HSE06 run on rutile GeO2 [P42/mnm], vacancy of Ge next to interstitial H (remark: v_Ge–H_i can rearrange into a lower defect) finished: total spin moment for q = -2 = 1 μ_B, total spin moment for q = -3 = 0 μ_B
HSE06 run on monoclinic HfO2 [P21/c], Al on Hf's site next to Ba on Hf's site (remark: the host may rearrange around Al_Hf–Ba_Hf(0)) finished: total spin moment for q = 0 = 1 μ_B
HSE06 run on bixbyite indium oxide, interstitial hydrogen atom adjacent to a substitutional carbon impurity at the oxygen site (remark: the host may rearrange around C_O–H_i(+5); C_O–H_i(+5) may not be converged) finished: total spin moment for q = +5 = 0 μ_B
HSE06 run on cuprite (cuprous oxide), substitutional sodium impurity at the copper site adjacent to a substitutional nitrogen impurity at the oxygen site finished: total spin moment for q = 0 = 1 μ_B, total spin moment for q = -1 = 0 μ_B
HSE06 run on cubic diamond (carbon), interstitial hydrogen atom adjacent to a native carbon interstitial finished: total spin moment for q = +1 = 0 μ_B, total spin moment for q = 0 = 1 μ_B, total spin moment for q = -1 = 0 μ_B
HSE06 run on alpha-alumina [R-3c, rhombohedral], substitutional chlorine impurity at the oxygen site finished: total spin moment for q = +1 = 0 μ_B
HSE06 run on zinc-blende gallium arsenide, interstitial lithium atom adjacent to a substitutional nitrogen impurity at the arsenic site finished: total spin moment for q = +1 = 0 μ_B
HSE06 run on 2H-MoS2 [P63/mmc], O on S's site next to a vacancy of Mo finished: total spin moment for q = -1 = 1 μ_B, total spin moment for q = -2 = 0 μ_B
HSE06 run on monoclinic ordered Hf0.5Zr0.5O2 [Pc, monoclinic], substitutional yttrium impurity at the zirconium site adjacent to a substitutional tungsten impurity at the hafnium site, chemically ordered alloy (remark: some electrons of W_Hf–Y_Zr(-4) may be the host's own) finished: total spin moment for q = -4 = 1 μ_B
HSE06 run on c-silicon, substitutional indium impurity adjacent to a substitutional boron impurity (remark: another spin is within 0.1 eV) finished: total spin moment for q = 0 = 0 μ_B
HSE06 run on β-Ga2O3 [C2/m], Ge on Ga's site next to N on O's site (remark: Ge_Ga–N_O(+5) is lower with its parts further apart; Ge_Ga–N_O(+5) may not be converged) finished: total spin moment for q = +5 = 1 μ_B
HSE06 run on low quartz (silica), missing oxygen atom adjacent to a substitutional sulfur impurity at the oxygen site (remark: S_O–v_O(-2) has rearranged away from the named sites; the host may rearrange around S_O–v_O(-2)) finished: total spin moment for q = -2 = 0 μ_B